{"formula": "zinc-blende CdTe", "sg": "F-43m", "case": "interstitial Pd, in the growth that favours it most, with chemical potentials relative to the elements of -0.35 eV for Pd", "xc": "r2SCAN+rVV10 with HSE06 band edges", "remark": "a lower state may be missing; not checked against measurements", "formation energy with Fermi level at valence band top (charge +1) [eV]": 0.77, "formation energy with Fermi level at valence band top (charge 0) [eV]": 1.10, "formation energy with Fermi level in mid gap [eV]": 1.10}
{"formula": "F⁻-mediated splitting of Sn(OH)₃-OSn(OH)₃ (SnO₂ model cluster) at its Sn–O bond under aqueous conditions", "case": "no further explicit waters, etchant at 1 mol/L, an alternative to the lowest path found, a path on which the metal first binds the new group", "xc": "LC-ωPBE-D3(BJ)/SMD//B3LYP-D4", "remark": "this method missed its lab check; the metal has fewer neighbors than in many solids, so may react far more easily than its film; the metal may hold too few waters; with so few waters the barrier may be far off; ωB97M-V's barriers on metals are below measured ones; forms with a further bridge, which can be much lower, were left out", "Gibbs energy barrier at 25 °C (largest rise from the reactants or any minimum reached first) [kJ/mol]": 112.5}
{"formula": "gas-phase addition of HBr to MoOCl₄ to form Mo(OH)BrCl₄", "xc": "transition-state theory with Eckart tunneling on ωB97M-V//ωB97X-D3(BJ)", "remark": "not checked against measurements; may be far slower at low pressure", "log10 of the rate constant in cm³ molecule⁻¹ s⁻¹ (100 °C, high-pressure limit)": -29.6, "log10 of the rate constant in cm³ molecule⁻¹ s⁻¹ (200 °C, high-pressure limit)": -26.3, "log10 of the rate constant in cm³ molecule⁻¹ s⁻¹ (300 °C, high-pressure limit)": -24.0, "log10 of the rate constant in cm³ molecule⁻¹ s⁻¹ (400 °C, high-pressure limit)": -22.4}
{"formula": "orthorhombic Hf₀.₅Zr₀.₅O₂ capacitor with W(001) electrodes and 6.0 excess oxygen atoms per nm²", "case": "W atom (bonded to 1 H at 1.87 Å, 2 O at 2.03 to 2.08 Å and 6 W at 2.72 to 3.27 Å; bonded to the added H; in the electrode's outer plane that the polarization points away from) at interstitial H (0.9 Å outside the electrode's outer plane that the polarization points away from) in a stack", "xc": "PBEsol ΔSCF on r2SCAN geometries", "remark": "atoms' shifts narrowly missed their lab check; one small model of the interface; the stack has a lower, rebuilt form", "core-level W 4f binding-energy shift (relative to the same atom without the defect) [eV]": 0.15, "initial-state part of the W 4f shift (relative to the same atom without the defect) [eV]": 0.13, "final-state (screening) part of the W 4f shift (relative to the same atom without the defect) [eV]": 0.02}
{"formula": "aqueous-phase scission of the aluminum–oxygen bond in Al(OH)F(H₂O)-OAl(OH)₂(H₂O) (a molecular model for Al₂O₃) by HCl", "case": "extra explicit H2O: 3, etchant: 1 mol/L, preassociated, pathway: metal binds incoming ligand first", "xc": "PBE0-D3(BJ)/SMD//B3LYP-D4", "remark": "this method missed its lab check; includes the metal's uptake of water; the metal may hold too few waters; forms with a further bridge, which can be much lower, were left out", "Gibbs energy of the second transition state relative to the separated reactants (Al-O breaks, 25 °C) [kJ/mol]": 9.6}
{"formula": "clean NiAl(110) surface", "case": "ordered monolayer of the thiol C6H5F9S (R-SH → RS* + ½ H2, R = 1H,1H,2H,2H-perfluorohexyl), molecular coverage 2.89 nm⁻², 1 per periodic cell", "xc": "BEEF-vdW on rev-vdW-DF2 geometries", "remark": "this kind of calculation missed its lab check; such changes were mostly too negative", "change in work function on coating [eV]": -0.02}
{"formula": "the reaction MoO2Br2* + Si* → MoO2Br* + SiBr* on Si-terminated Mo3Si(110) precovered with 17.7 Si per nm²", "case": "1.35 nm² cell", "xc": "r2SCAN+rVV10//rev-vdW-DF2", "remark": "this method puts whole depositions too far uphill; the surface itself rearranges; an adsorbed state may be short-lived; the search may have missed a lower arrangement of the layer", "reaction energy (each species adsorbed separately) [eV]": -0.81}
{"formula": "β-silicon nitride", "case": "Ge_Si-Ge_Si pair, N↑ − N↓ equivalent to 1 μB at q = -1 and 0 μB at q = -2, higher-lying local minimum at q = -1", "xc": "r²SCAN", "remark": "it has rearranged away from the named sites; one charge is never the lowest (negative U); such values missed their lab check", "relaxation energy (charge -1, from the geometry of charge -2) [eV]": 1.08, "Huang Rhys factor (charge -1, from the geometry of charge -2)": 45, "effective phonon energy (charge -1, along the -1/-2 configuration coordinate) [meV]": 20, "relaxation energy (charge -2, from the geometry of charge -1) [eV]": 1.43, "Huang Rhys factor (charge -2, from the geometry of charge -1)": 49, "effective phonon energy (charge -2, along the -1/-2 configuration coordinate) [meV]": 26}
{"formula": "monoclinic zirconia", "case": "Mg_Zr-N_O pair, charge +2, spin 1/2, on the O site with 3 Zr at a mean 2.09 Å, about C1 symmetry, nucleus: O with 1 N at 1.36 Å and 2 Zr at 2.17 to 2.28 Å, 1.36 Å from the atom with the most spin", "xc": "HSE", "principal ¹⁷O hyperfine value (smallest in size) [MHz]": 10.7, "principal ¹⁷O hyperfine value (middle in size) [MHz]": 12.7, "principal ¹⁷O hyperfine value (largest in size) [MHz]": -56.5, "core-polarization part of the isotropic ¹⁷O hyperfine coupling [MHz]": 16.6}
{"formula": "the reaction SiH3Cl* → SiH3* + Cl* on Co/Si-terminated CoSi(100) precovered with 0.6 iPr-dad per nm²", "case": "1.56 nm² cell, iPr-dad: 1,4-diisopropyl-1,4-diazabutadiene", "xc": "harmonic transition-state theory on r2SCAN+rVV10//rev-vdW-DF2", "remark": "the same calculation in rev-vdW-DF2 missed its lab check on clean surfaces' barriers; the energy of spin polarization is rev-vdW-DF2's; the slab's lower magnetic state isn't used", "log10 of the backward rate constant in s⁻¹ (300 °C, per site at unit coverages)": 7.0}
{"formula": "polar orthorhombic (Pca21) Hf0.5Zr0.5O2 with Ho on 12.5% of the cation sites and compensating vacancies on 3.12% of the O sites", "case": "stress-free, one quasi-random Hf14Zr14Ho4O62 cell, lowest unconstrained path found for polarization reversal in 32 formula units", "xc": "HSE06 on r2SCAN+rVV10 geometries", "remark": "not checked against measurements", "switching barrier [meV per formula unit]": 73.7}
{"formula": "the fifth intermediate in the aqueous cleavage of the Si-O bond of Si(NH2)2(OH)-OSiH3 (a cluster model of silicon oxynitride) by HF with HCl", "case": "3 further explicit waters, etchant at 1 mol/L, its parts already together, associative path; at this point: adduct", "xc": "ωB97M-V/SMD//B3LYP-D4", "Si-O Wiberg bond order (bond to the leaving group)": 0.55, "intrinsic atomic orbital charge on the central Si [e]": 1.84, "intrinsic atomic orbital charge on the leaving O [e]": -1.01, "Si-F Wiberg bond order (new bond)": 0.49}